Formula & Space group & Case & expt. & Theory & Remark & Result \\
\hline
Ni6As2P & P-6 & +0.75% biaxial strain in the (0001) plane & - & SevenNet-l3i5 (machine-learned potential) & - & volume 12 Å³ per atom \\
hexagonal CsNiP3O9 & No. 188 & - & - & PBE+U & - & lattice constant a 6.880 Å; lattice constant c 10.02 Å \\
pyrophanite (MnTiO3) & - & [0001] axis strained uniaxially by +2% & - & SCAN & - & net magnetic moment 0.0 μB per atom \\
tetragonal ZnCdSnO3 & No. 99 & - & - & hybrid DFT (HSE06) & - & calculated band gap 0.6 eV \\
cubic Sn5Ge3 & No. 215 & - & - & DFT-PBEsol & - & bulk modulus 49 GPa \\
rhombohedral RuNiGe4 & No. 166 & (11-20) in-plane biaxial strain of +3%, no out-of-plane cell relaxation & - & DFT (r2SCAN) & - & density of states within about 0.2 eV of the Fermi level 0.487 states/eV per atom \\
trigonal Zr5VC4 & No. 164 & keeping the Ti5VC4 lattice & - & DFT-PBEsol & - & calculated band gap 0.0 eV \\
orthorhombic In5P2As3 & No. 44 & (010)-plane biaxial strain: +0.75% & - & PET-OMat-S (machine-learned potential) & - & energy relative to the unstrained cell 1.077 meV/atom; mean in-plane stress, positive in tension 0.794 GPa \\
monoclinic Ga2PAs & No. 8 & keeping the In2PAs lattice & - & DFT-PBE & - & mean distance to the nearest neighbour 2.597 Å; mean distance from the Ga site to its 4 nearest neighbours 2.630 Å \\
trigonal Ba2HfZrTe6 & No. 164 & - & - & PET-MAD-S 1.6 (machine-learned potential) & - & formation energy -1.4 eV per atom \\
tetragonal Ti2PdZn & No. 123 & (001)-plane biaxial strain: -2% & - & AM05 & - & volume 15 Å³ per atom \\
hexagonal AlBN2 & No. 187 & at 0.5 GPa & - & PBE+D3(BJ) & - & volume 12 Å³ per atom \\
rutile HfO2 & - & - & HfO2 (tetragonal, P42/nmc): density = 10.01 g/cm³ (high-temperature phase) & DFT-PBE & - & density 9.181 g/cm³; mean distance to the nearest neighbour 2.095 Å; lattice constant a 4.860 Å; lattice constant c 3.224 Å; shortest distance from Hf to another atom 2.095 Å \\
orthorhombic TaTi2NbO8 & No. 47 & - & - & SCAN & doubtful: it includes the strain energy of another functional's geometry & formation energy -3.1 eV per atom \\
orthorhombic Ni3Zn3GaSb & No. 38 & (001)-plane biaxial strain: -2.4% & - & WC & - & density of states within about 0.2 eV of the Fermi level 0.433 states/eV per atom \\
Sn3Se2S4 & P-1 & - & - & HSE06@PBE & - & calculated band gap 1.8 eV \\
Hg2O & Pn-3m & - & - & DFT-PBEsol & - & density of states within about 0.2 eV of the Fermi level 0.213 states/eV per atom \\
orthorhombic AlInGa6Sb6As2 & No. 44 & - & - & DFT-PBE & - & volume 29 Å³ per atom \\
MgCo6Ge6 & P6/mmm & +1% biaxial strain in the (10-10) plane & - & SevenNet-0 (machine-learned potential) & - & energy relative to the unstrained cell 1.996 meV/atom; mean in-plane stress, positive in tension 2.385 GPa \\
Na2H6SeSO10 & P1 & - & - & DFT-PBEsol & - & mean electron effective mass 0.87 electron masses \\
orthorhombic BaTiTe2H2 & No. 25 & (100) in-plane biaxial strain of +2.25%, no out-of-plane cell relaxation & - & HSE03 & - & calculated smallest direct gap 0.426 eV \\
GaTe & - & two-dimensional structure, both in-plane lattice constants changed by +1.5% & - & DFT-PBEsol & without LO-TO splitting & highest zone-center phonon frequency 278 cm⁻¹ \\
hexagonal ZrN & No. 194 & (0001)-plane biaxial strain: -1% & - & WC & doubtful & mean Fermi velocity 4.684 10⁵ m/s \\
HfSnS2Se2 & P3m1 & - & - & PBE+D3(BJ) & - & formation energy -1.0 eV per atom \\